{"compound": "ZnWN2(11-20) slab", "space_group": "P63/mmc, hexagonal", "system": "4.3 Å film", "method": "r²SCAN+SOC", "E_vac − E_VBM [eV]": 4.2}
{"compound": "Zr5Ga3(101) slab", "space_group": "I4/mcm, tetragonal", "system": "7.2 Å film", "method": "PBEsol", "density of electronic states g(E) within roughly 0.2 eV on either side of the Fermi level [states/eV per atom]": 1.280}
{"compound": "Ga5AlP2As4", "space_group": "Cm", "method": "mBEEF", "remark": "doubtful: it includes the strain energy of another functional's geometry", "formation energy from the elements [eV/atom]": -0.5}
{"compound": "Cu2Sn3", "system": "(0001) film, about 13 Å thick, with Al for the outermost Sn", "method": "HSE06", "calculated band gap Eg [eV]": 0.0}
{"compound": "SrLaCuTe3(010) slab", "space_group": "P21/m, monoclinic", "system": "4.4 Å film", "method": "r2SCAN", "CBM depth below vacuum [eV]": 3.0}
{"compound": "HfIrCoIn", "space_group": "F-43m, cubic", "method": "HSEsol", "net magnetic moment μ [μB per atom]": 0.3}
{"compound": "gurimite (Ba3V2O8)", "system": "Cr substitutional on vanadium, 1 in 4", "method": "r2SCAN", "net magnetic moment of the simulation cell (spin only) [μB]": 1, "maximum site-projected spin moment [μB]": 0.987}
{"compound": "MgCr2Te4", "space_group": "Fd-3m, cubic", "system": "neutral Mg-on-Cr antisite defect, 28-atom cell", "method": "r2SCAN", "remark": "doubtful: the moment doesn't fit the electron count, so bands are partly filled on this k-mesh", "net magnetic moment of the simulation cell (spin only) [μB]": 20.33, "maximum site-projected spin moment [μB]": 3.311}